Within r2SCAN+rVV10, a free-standing (0001) film of 7 cation layers cut from wurtzite (P63mc) AlN (2×2 cell, with 3 × (OH⁻ added on the positive face and H⁺ added on the negative face), doped with 1 Sc for Al per 33 Å² cell, dopants in the outermost cation layer at the polarization's negative face) (remark: not checked against measurements) is found to have a solution energy (taking up rock-salt ScN and giving off wurtzite AlN) of 1.603 eV per Sc. a free-standing α-Al2O3(0001) thin film (corundum, R-3c, 7 cation layers) (subsurface-doped with 1 Sc for Al per 78 Å² cell (second cation layer), 2×2, clean, cell for indices 4.8 × 4.8 × 13.0 Å) was studied in r2SCAN on r2SCAN+rVV10 geometries (remark: not checked against measurements), where its solution energy (taking up bixbyite Sc2O3 and giving off corundum) equals 0.970 eV per Sc and its ΔE_vac(doped) − ΔE_vac(undoped) with ΔE_vac taken as dopant-side face minus far face equals -0.11 eV. Within PBEsol on r2SCAN+rVV10 geometries, a free-standing (001) film of 6 cation layers cut from monoclinic (P21/c) ZrO2 (2×1 cell, bare, doped with 2 Sc for Zr and 1 O vacancy per 54 Å² cell, dopants in the second cation layer) (remark: not checked against measurements; includes a move of the O vacancy to the surface) is found to have a Sc doping energy relative to bixbyite Sc2O3 as reactant and monoclinic ZrO2 as product of 0.344 eV per Sc and a ΔE_vac(doped) − ΔE_vac(undoped) with ΔE_vac taken as dopant-side face minus far face of -1.25 eV. a free-standing HfO2 slab (parent phase: polar orthorhombic Pca21, orientation: (100), cation layers: 6) (Sc-doped in the outermost cation plane, 2 Hf replaced and 1 O removed per 1×2 cell of 51 Å², no adsorbates, polar axis c) was studied in r2SCAN+rVV10 (remark: not checked against measurements), where its Sc doping energy relative to bixbyite Sc2O3 as reactant and monoclinic HfO2 as product equals -0.043 eV per Sc and its ΔE_vac(doped) − ΔE_vac(undoped) with ΔE_vac taken as dopant-side face minus far face equals -0.43 eV.